Calculated properties

Task: estimate the PET-OMAD-S (machine-learned potential) result for Cu3AgPd2 in #123.
Answer: lowest optical phonon at the zone centre (negative if imaginary) 104.1 cm⁻¹

Q: What does HSE06 hybrid DFT give for ZrP2 (zirconium diphosphide) in #191?
A: The lowest optical phonon at the zone centre (negative if imaginary) is 100.8 cm⁻¹.

Q: What does r2SCAN meta-GGA give for rhombohedral trinickel carbide (+1.2% biaxial strain in the (0001) plane)?
A: The lowest optical phonon at the zone centre (negative if imaginary) is 129.8 cm⁻¹.

Task: estimate the GFN1-xTB (tight binding) result for V3ZrC4 in #221 (on the lattice of TaV3C4).
Answer: lowest optical phonon at the zone centre (negative if imaginary) 111.7 cm⁻¹